DFT results

Q: What does r2SCAN give for the 193Ir Mössbauer spectrum of Ti4Mn3Ir in Pmmm?
A: The isomer shift against Ir metal (Ir) is 1.81 mm/s.

Q: What does r2SCAN give for the Mössbauer signal from 193Ir nuclei in IrY$_{3}$ in #62?
A: The isomer shift against Ir metal (Ir) is 2.64 mm/s.

Task: estimate the r²SCAN+rVV10 result for the Mössbauer signal from 193Ir nuclei in Ir$_{2}$Nb$_{3}$Se$_{10}$ in #2.
Answer: isomer shift against Ir metal (Ir) -0.97 mm/s

Q: What does r2SCAN give for the 193Ir Mössbauer spectrum of Ba12Ir2Au5 in C2/m?
A: The isomer shift against Ir metal (Ir) is 3.23 mm/s.

Q: What does r2SCAN give for the Mössbauer signal from 193Ir nuclei in IrNiY$_{2}$Si$_{4}$ in #38?
A: The isomer shift against Ir metal (Ir) is 1.02 mm/s.

Task: estimate the r2SCAN result for the Mössbauer signal from 193Ir nuclei in IrBaNa in #166.
Answer: isomer shift against Ir metal (Ir) 2.30 mm/s

Task: estimate the r2SCAN result for the Mössbauer signal from 193Ir nuclei in NiAs-type SnIr.
Answer: isomer shift against Ir metal (Ir) -0.25 mm/s

Q: What does r2SCAN give for the Mössbauer signal from 193Ir nuclei in Au$_{2}$PdIrBa$_{8}$ in #10?
A: The isomer shift against Ir metal (Ir) is 3.07 mm/s.

Q: What does r2SCAN give for the Mössbauer signal from 193Ir nuclei in AgPtIr in #129?
A: The isomer shift against Ir metal (Ir) is -0.13 mm/s.

Task: estimate the r2SCAN result for the Mössbauer signal from 193Ir nuclei in IrCaB in #187.
Answer: isomer shift against Ir metal (Ir) 2.33 mm/s

Q: What does r²SCAN+rVV10 give for the Mössbauer signal from 193Ir nuclei in IrLa$_{2}$S in #166?
A: The isomer shift against Ir metal (Ir) is 3.86 mm/s.

Task: estimate the r2SCAN result for the 193Ir Mössbauer spectrum of Mo2RhIr in Pmm2.
Answer: isomer shift against Ir metal (Ir) 1.26 mm/s

Task: estimate the r2SCAN result for the Mössbauer signal from 193Ir nuclei in AlIrY in #57.
Answer: isomer shift against Ir metal (Ir) 1.39 mm/s

Task: estimate the r2SCAN result for the Mössbauer signal from 193Ir nuclei in IrMgPb$_{2}$O$_{6}$ in #14.
Answer: isomer shift against Ir metal (Ir) 0.51 mm/s

Task: estimate the r2SCAN result for the 193Ir Mössbauer spectrum of CuMnIrO6 in P-1.
Answer: isomer shift against Ir metal (Ir) 0.68 mm/s

Task: estimate the r2SCAN result for the Mössbauer signal from 193Ir nuclei in Ir$_{2}$AcBa$_{3}$O$_{9}$ in #194.
Answer: isomer shift against Ir metal (Ir) -0.30 mm/s

Task: estimate the r2SCAN result for the 193Ir Mössbauer spectrum of Ti3NiIr2In2Ga in Amm2.
Answer: isomer shift against Ir metal (Ir) 1.02 mm/s

Q: What does r²SCAN+rVV10 give for the Mössbauer signal from 193Ir nuclei in Bi$_{6}$IrNi in #12?
A: The isomer shift against Ir metal (Ir) is -0.51 mm/s.

Q: What does r2SCAN give for the Mössbauer signal from 193Ir nuclei in IrFe$_{2}$Si in #216?
A: The isomer shift against Ir metal (Ir) is 0.31 mm/s and the quadrupole splitting (Ir) is 0.00 mm/s.

Q: What does r2SCAN give for the Mössbauer signal from 193Ir nuclei in Ga$_{9}$Ir$_{2}$Mg$_{3}$ in #71?
A: The isomer shift against Ir metal (Ir) is -0.62 mm/s.

Q: What does r2SCAN give for the Mössbauer signal from 193Ir nuclei in SnCuIrHf in #216?
A: The isomer shift against Ir metal (Ir) is 0.46 mm/s and the quadrupole splitting (Ir) is 0.00 mm/s.

Q: What does r2SCAN give for the Mössbauer signal from 193Ir nuclei in IrCoMg$_{2}$P$_{2}$ in #72?
A: The isomer shift against Ir metal (Ir) is -0.67 mm/s.

Task: estimate the r2SCAN result for the Mössbauer signal from 193Ir nuclei in Ir$_{2}$Rh$_{3}$Nb$_{3}$ in #47.
Answer: isomer shift against Ir metal (Ir) 1.15 mm/s

Q: What does r2SCAN give for the Mössbauer signal from 193Ir nuclei in Al$_{12}$Ir$_{6}$Ca in #166?
A: The isomer shift against Ir metal (Ir) is 0.76 mm/s.

Task: estimate the r2SCAN result for the 193Ir Mössbauer spectrum of Ti3Ni2Ir2 in C2/m.
Answer: isomer shift against Ir metal (Ir) 1.55 mm/s

Task: estimate the r2SCAN result for the Mössbauer signal from 193Ir nuclei in InPdIrSc in #216.
Answer: isomer shift against Ir metal (Ir) 0.37 mm/s and quadrupole splitting (Ir) 0.00 mm/s

Task: estimate the r2SCAN result for the Mössbauer signal from 193Ir nuclei in InIr$_{4}$Y in #216.
Answer: isomer shift against Ir metal (Ir) 0.54 mm/s

Q: What does r2SCAN give for the 193Ir Mössbauer spectrum of La2IrGa in P21/m?
A: The isomer shift against Ir metal (Ir) is 2.16 mm/s.

Task: estimate the r²SCAN+rVV10 result for the Mössbauer signal from 193Ir nuclei in IrLaSr$_{2}$ in #38.
Answer: isomer shift against Ir metal (Ir) 2.94 mm/s

Task: estimate the r2SCAN result for the 193Ir Mössbauer spectrum of La4IrPd2 in C2/m.
Answer: isomer shift against Ir metal (Ir) 3.68 mm/s

Task: estimate the r2SCAN result for the 193Ir Mössbauer spectrum of Sr3Ir2Ge4 in C2/m.
Answer: isomer shift against Ir metal (Ir) 0.02 mm/s

Task: estimate the r2SCAN result for the 193Ir Mössbauer parameters of rhombohedral Co2CuIrSc4 in R-3m, rhombohedral.
Answer: isomer shift against Ir metal (Ir) 2.02 mm/s